Computed values

Within PET-OMat-S (machine-learned potential), CPb8Si7 in #160 is found to have a volume of 29.2 Å³ per atom.
Nd2MnO4 in I4/mmm was studied in HSE, where its net magnetic moment equals 1.29 μB per atom.
Within r²SCAN, HgCdSeTe in P3m1 (+2.4% uniaxial strain along [1-100]) is found to have a mean transverse strain of -0.859 %.
Within r²SCAN, Cr3Fe2Ni2 in Imm2 (at 15 GPa) (remark: doubtful) is found to have a density of states within about 0.2 eV of the Fermi level of 0.982 states/eV per atom, a spin polarisation near the Fermi level of -12.01 % and a largest spin moment on one atom of 2.437 μB.
C4H12Br4FeP in #216 (under 2 GPa pressure) was studied in r²SCAN, where its largest spin moment on one atom equals 3.814 μB.
Within GGA-PBEsol, MnS2Te in #166 ((0001) in-plane biaxial strain of -1%) is found to have an energy relative to the unstrained cell of 1.972 meV/atom and a mean in-plane stress, positive in tension of -1.654 GPa.
Within r²SCAN, CuNi6Ru in #123 is found to have a density of states within about 0.2 eV of the Fermi level of 0.855 states/eV per atom, a spin polarisation near the Fermi level of -51.05 %, a shear modulus (Hill average) of 91.75 GPa, a Young's modulus (Hill average) of 240.4 GPa, an elastic constant C11 of 284.6 GPa and an elastic constant C12 of 159.5 GPa.
BaCu2Pt3 in #191 was studied in GGA-PBEsol, where its formation energy equals -0.46 eV per atom.